First-principles data

Calculations on a B–F defect pair (B_Si–F_C) in 4H-carborundum [P63mc] (in its lowest form at each charge) with HSE06 (remark: its two charges lie on unlike sites or axes; it may have changed its form; not checked against measurements) yield a CTL (+2/0) referenced to the valence band edge, +2% in-plane biaxial strain on (001) of 1.769 eV.

With r2SCAN+rVV10, we obtain for an F atom (bonded to Ta of the surface; F-surface Ta 1.91 Å; one of 2 alike) of reacted NF3 (split into N (on Ta) and 3 × F (on Ta)) on clean, distorted cubic TaN(100) surface (coverage 0.65 per nm²) (remark: the thin slab distorts; the surface is metastable, as it has a lower form; other products may be lower) a z − z(top heavy atom of the adsorbate-free surface) of 1.4 Å.

Calculations on Sn on Si's site next to interstitial H in α-quartz SiO2 [P3221] (charge -1, atom: Sn with 3 O at 2.04 to 2.08 Å, part of the defect) with r²SCAN yield a ground-state Bader charge of Sn of 1.42 e.

With RPBE//rev-vdW-DF2, we obtain for cyclo[CCHCHCHCH]* on Si-terminated IrSi(011) (lattice axes b < a < c) (remark: the same calculation in rev-vdW-DF2 missed its lab check) an E_form using CH4 gas and H2 gas as references of 7.01 eV.

With rev-vdW-DF2 on r2SCAN+rVV10 geometries, we obtain for one H2O molecule in organosilicate glass (SiCOH) with one methyl group to three Si (modelled as Si30C10O55H30) (at one cell's lowest site, centred 2.47 Å from the nearest atom of the undisturbed glass, closest contact H to O 1.90 Å) (remark: not checked against measurements; the glass is a bond-switching model) a solution energy E_sol (gas-phase reference, negative = bound) of -0.42 eV.

With LC-ωPBE-D3(BJ)/SMD//B3LYP-D4 with no outer waters, we obtain for the aqueous conversion of [Ce(C6H5O2)(H2O)7]²⁺ (capped square antiprismatic, doublet, ligand bound by 1 phenolic O and 1 phenolic OH, protonated at coordinated phenolic O) to [Ce(C6H5O2)(H2O)6]²⁺ (square antiprismatic, doublet, ligand bound by 1 phenolic O and 1 phenolic OH, protonated at coordinated phenolic O) (balanced by liquid water; ligand, in any protonation state: catecholate) (remark: not checked against measurements) a standard free energy change ΔG° at 25 °C of -10.7 kJ mol⁻¹.

With HSE06//r2SCAN+rVV10, we obtain for the reaction H(surface) + 1/2 Cl2(g) → Cl(surface) + 1/2 H2(g) on Si(110) with top-site H termination (one H per top Si atom) and 2.4 Cl per nm² substituted for H (1.25 nm² cell) (remark: r2SCAN+rVV10 missed its lab check on metals) an average ΔE of reaction over the coverage range from zero to the present coverage of -1.59 eV.

With HSE06 on r2SCAN geometries, we obtain for an In atom (neighbours O at 2.03, 2.16, 2.16, 2.16 and 2.20 Å; nearest metal In at 2.98 Å; 2.66 Å from the defect) at an O vacancy (charge +1; the missing O was bonded to 3 In; nearest metals In at 1.9 Å, In at 2.1 Å, In at 2.7 Å, Zn at 3.2 Å and In at 3.6 Å) in amorphous mixed oxide of indium, gallium and zinc in the atomic proportions 3:1:1 (remark: a learned potential made the glass; this form is never the stable one in HSE06) a site-projected s spin magnetisation (PAW sphere) of -0.001 electrons, a p-electron spin moment of the atom within its PAW sphere of -0.001 electrons and a d spin density integrated over the atom's PAW sphere of 0.000 electrons.

Calculations on electron-impact dissociative attachment of HfOI gas forming HfO and I⁻ with B2GP-PLYP-D3(BJ)//ωB97X-D3(BJ) (remark: not checked against measurements) yield an Eth (thermochemical, 0 K) of 0.00 eV.

Calculations on an O atom (bonded to 2 In and 1 Ga; 2.81 Å from the defect) at an O vacancy holding one H (charge +1; as H on metal; the missing O was bonded to 3 In and 1 Ga; nearest metals In at 1.9 Å, In at 2.1 Å, Ga at 2.4 Å, In at 2.4 Å and Ga at 3.3 Å) in amorphous-phase InGaZnO4 with r²SCAN (remark: such values missed their lab check; a learned potential made the glass; includes a lasting rearrangement of the glass) yield a ¹⁷O quadrupole coupling constant (C_Q) of 5.17 MHz and a quadrupolar asymmetry parameter ηQ of 0.68.

Calculations on atomic S adsorbed on bare Ru(0001) (coverage 0.99 per nm²) with rev-vdW-DF2 (remark: the same calculation in r2SCAN+rVV10 missed its lab check) yield a binding energy to the surface (negative if bound) of -5.90 eV.

Calculations on an extra Mo atom in amorphous Al2O3 (mean over cells' lowest sites) with r²SCAN (remark: not checked against measurements; a learned potential made the glass) yield an ε(3+/4+) − Ev of 1.11 eV, an ε(2+/3+) − Ev of 2.68 eV and an ε(0/2+) − Ev of 3.25 eV.

Calculations on the gas-phase dissociative ionization e⁻ + AlMe(OEt) → Al(OEt)⁺ + CH3 + 2 e⁻ with B2GP-PLYP-D3(BJ)//ωB97X-D3(BJ) (remark: not checked against measurements) yield an Eth (thermochemical, 0 K) of 9.87 eV.

Calculations on the reaction in water with HBr and Si(OH)3(OAl(OH)2(H2O)) as reactants and Si(OH)4 and AlBr(OH)2(H2O) as products (undissociated molecules at 1 mol/L in pure water, no explicit solvent) with LC-ωPBE-D3(BJ)/SMD//B3LYP-D4 (remark: checked against only a few measurements) yield a ΔG_rxn at 25 °C of -21.4 kJ mol⁻¹.

With PBEsol on r2SCAN geometries, we obtain for Mg_W at the unstable stacking fault along the 1/2[11-1] slip path on (112) in cubic W (wolfram) [Im-3m] (remark: not checked against measurements) a ΔE_seg (site adjacent to the fault plane, nearest position, negative = segregation favored) of -0.467 eV.

With PBE0-D3(BJ)//ωB97X-D3(BJ), we obtain for the gas-phase dissociative ionization e⁻ + WHF3 → WHF2⁺ + F + 2 e⁻ (remark: not checked against measurements) an Eth (thermochemical, 0 K) of 13.68 eV.

With HSE06, we obtain for a Li interstitial (Li_i) in orthorhombic ZrO2 (zirconium(IV) oxide) [Pca21] (remark: the carriers may be the host's own; a lower state may be missing; the host's gap may be too narrow; this method missed its lab check) an ε(0/1+) − Ev of 4.98 eV and an Ec − ε(0/1+) of 0.54 eV.

With ωB97X-D3(BJ), we obtain for gaseous AlMe2(dmp) (name: (3-dimethylaminopropyl)dimethylaluminium) a shortest central atom–ligand distance d(Al–C) of 1.979 Å, a longest center-to-ligand Al–C distance of 1.998 Å, an Al–N interatomic distance of 2.074 Å, a C-Al-C bond angle (min.) of 115 degrees, a maximum C-Al-C angle of 121 degrees and a C-Al-N bond angle (min.) of 89 degrees.

Calculations on the gas-phase dissociative electron attachment e⁻ + SiMe3(nBu) → SiMe2(nBu)⁻ + CH3 with ωB97M-V//ωB97X-D3(BJ) (remark: not checked against measurements) yield an Eth (thermochemical, 0 K) of 3.03 eV.

With PBE0-D3(BJ)/SMD//B3LYP-D4, we obtain for the oxidative attack of aqueous HO2⁻ on the Ge–Sn bond of the GeH2(OH)–SnH3 cluster model of GeSn (3 further explicit waters, etchant at 1 mol/L, one-step oxidation) (remark: this method missed its lab check) a ΔG(separated reactants → reactant complex) at 25 °C of 8.7 kJ mol⁻¹, a Gibbs energy of the transition state relative to the separated reactants (Ge-O forms, Sn-O forms, Ge-Sn breaks, O-O breaks and H transfer, 25 °C) of 55.1 kJ/mol and a ΔG of the product complex vs. separated reactants (25 °C) of -325.3 kJ mol⁻¹.

Calculations on the reaction N-H* + Ru(EtCp)2 → N-Ru(EtCp)* + EtCpH (Ru(EtCp)2 = bis(ethylcyclopentadienyl)ruthenium) at a full inhibitor layer of trichloro(propyl)silane (bound by Si(nPr)Cl3 + H* → SiC3H7Cl2* + HCl; 2.6 per nm²) on amorphous Si3N4 with 4.3 NH2 and 4.3 NH per nm² (1.16 nm² cell) with optB88-vdW//r2SCAN+rVV10 (remark: not checked against measurements; a higher saddle may lie on the way; its edge-sharing tetrahedra may be unusually reactive; one patch of a glass that a learned potential made; the slab has a lower form) yield an ETS relative to the separated reactants of 2.89 eV, an energy barrier with respect to the adsorbed state of 4.07 eV and a change in transition-state energy on inhibition, inhibited minus uninhibited, most favourable site on each surface of 1.59 eV.

Calculations on a substitutional Co impurity at the Si site (Co_Si) in cubic Mo3Si (trimolybdenum silicide) [Pm-3n] with PBEsol + defect scattering theory (remark: not checked against measurements; it's magnetic in only some functionals) yield a residual resistivity increase per at.% of defects, dilute limit of 19.7 μΩ cm per at.%.

With ωB97M-V/SMD//B3LYP-D4, we obtain for the F⁻-assisted aqueous reaction SiF3-NHSiH3 + H2O (Si–N cleavage, silicon nitride cluster model) (3 further explicit waters, etchant at 1 mol/L, associative path) (remark: this method missed its lab check) an electronic energy of the post-reaction complex with respect to the separated reactants of -115.3 kJ mol⁻¹.

With ωB97M-V//ωB97X-D3(BJ), we obtain for the gas-phase dissociation IrCp(PF3)⁺ → IrCp + PF3⁺ (remark: not checked against measurements) a dissociation energy D_0 of 7.28 eV.

Calculations on a C atom (bonded to O and Ru) of intact adsorbed tricarbonyl(1,3-cyclohexadiene)ruthenium on Mo(110), with half a layer of O in threefold hollows (2×1) (coverage 0.89 per nm²) with PBEsol ΔSCF on r2SCAN+rVV10 geometries (remark: not checked against measurements; at best metastable, as a reacted form is lower) yield a core-level C 1s binding-energy shift (relative to C bonded to O and Ru in gaseous Ru(chd)(CO)3, after adding the adsorbate-free surface's work function) of -1.44 eV.

With PBE0-D3(BJ), we obtain for the gas-phase reaction SiH3Me + HF → SiH3F + CH4 an imaginary frequency of the transition state (absolute value) of 995 1/cm, a dTS(F-H), breaking bond of 1.222 Å, a dTS(Si-C), breaking bond of 2.122 Å, a forming C-H bond length in the transition state of 1.312 Å and a forming Si-F bond length in the transition state of 1.957 Å.

With ωB97M-V//ωB97X-D3(BJ), we obtain for gaseous TiCl(OH)2 (name: chlorodihydroxotitanium) a change in cation energy upon geometry optimization from the neutral structure of -0.34 eV.

With HSE06, we obtain for wurtzite GaN with Dy on 33.3% of the cation sites (stress-free, one quasi-random Ga32Dy16N48 cell, single domain) (remark: the same calculation in r2SCAN+rVV10 missed its lab check) a d33 of 13.9 pm/V, a d31 of -6.1 pm/V, a d15 of -5.0 pm/V and a piezoelectric strain coefficient d33,f of a laterally clamped film, along c of 7.55 pm/V.

With RPBE + transition-state theory with r2SCAN vibrations, we obtain for the Ti self-interstitial (Ti_i) in tetragonal Al3Ti (titanium trialuminide) [I4/mmm] (D022 structure) (remark: the same calculation in r2SCAN missed its lab check on diffusion in compounds; its lowest form is Ti on Al's site plus Al interstitial) a log₁₀ of the defect's own diffusivity parallel to c (cm²/s, not multiplied by defect concentration) at 300 °C of -17.1.

With transition-state theory on optB88-vdW//r2SCAN+rVV10, we obtain for tetrakis(dimethylamido)hafnium adsorbed on a full inhibitor layer of pyridine (bound by pyridine → C5H4N* + H*; 3.8 per nm²), less one molecule per cell, on bare C54-TiSi2(001) (1.57 nm² cell) (remark: not checked against measurements; the slab has a lower form; with estimated vibrations) an activation energy for molecular desorption from the Arrhenius equation at 250 °C of 1.05 eV, a decadic logarithm of the molecular desorption rate constant in s⁻¹ at 150 °C of 6.5, a decadic logarithm of the molecular desorption rate constant in s⁻¹ at 250 °C of 8.9 and a decadic logarithm of the molecular desorption rate constant in s⁻¹ at 350 °C of 10.6.

Calculations on a periodically ordered alloy containing 1 Ga_In per 4 In lattice sites in InP (indium monophosphide) [F-43m] (neutral In3GaP4 cell of symmetry P-43m) with r²SCAN yield a lattice constant a_avg expressed for the parent unit cell of 5.792 Å and a volume difference from the pure host crystal per gallium atom of -11.7 Å³.

Calculations on an inhibitor layer of 1-hexyne (bound by BuCCH + H* → C6H11*) on amorphous Al2O3 with 7.2 OH per nm² (1.11 nm² cell) with optB88-vdW//r2SCAN+rVV10 (remark: r2SCAN+rVV10 missed its lab check on layers' densities and losses; one patch of a glass that a learned potential made; sensitive to the site; the slab has a lower form; this layer may not form) yield a differential adsorption reaction energy per molecule, 0 → 0.9 molecules/nm² (negative = exothermic) of -2.14 eV, a differential adsorption reaction energy per molecule, 0.9 → 1.8 molecules/nm² (negative = exothermic) of -2.14 eV, a differential adsorption reaction energy per molecule, 1.8 → 2.7 molecules/nm² (negative = exothermic) of -1.84 eV, a differential adsorption reaction energy per molecule, 2.7 → 3.6 molecules/nm² (negative = exothermic) of -1.91 eV and a differential adsorption reaction energy per molecule, 3.6 → 4.5 molecules/nm² (negative = exothermic) of -1.35 eV.